Simulation summary

Q: What does PBEsol on HSE06 geometries give for a Ga-on-As antisite in GaAs (gallium arsenide) (charge +1, spin 3/2, about Td symmetry, nucleus: As with 4 Ga at 2.45 to 2.46 Å, 6.94 Å from the atom with the most spin, mean of 12 alike) (remark: the ground state is unsure; the isotropic part lacks core polarization; in a test radical the isotropic part was over 25% off the all-electron value)?
A: The isotropic part of the ⁷⁵As hyperfine interaction is -0.15 MHz and the ⁷⁵As anisotropic hyperfine constant b (A∥ = a + 2b) is 0.76 MHz.